First-principles data

At the r²SCAN+rVV10 level, an individual iridium atom adsorbed on the (0001) surface of ruthenium under an equibiaxial compressive strain of 1.5% shows a nearest-neighbor Ru distance at the lowest-energy site of 2.41 Å, a zad − z_top(clean) at the lowest-energy site of 1.82 Å, a Bader charge in the ground-state adsorption site of -0.34 e, an absolute value of the Hirshfeld-projected spin moment on the adatom, most stable site of 0.00 μB and an energy of the hcp hollow relative to the fcc hollow of -0.358 eV.